DFT results

DFT (PBEsol) run on VCo7 [P-6m2] (remark: doubtful; without LO-TO splitting) finished: ω_max(Γ) = 296 cm^-1
MACE-MPA-0 (machine-learned potential) run on Nb3ZrC2P2 [P3m1, no. 156] (remark: without LO-TO splitting) finished: ω_max(Γ) = 520 cm^-1
MACE-MPA-0 (machine-learned potential) run on RhMn4Ta5 [P4/mmm, no. 123] (remark: without LO-TO splitting) finished: ω_max(Γ) = 255 cm^-1
MACE-MPA-0 (machine-learned potential) run on In2Ir [Fm-3m, no. 225] (remark: without LO-TO splitting) finished: ω_max(Γ) = 140 cm^-1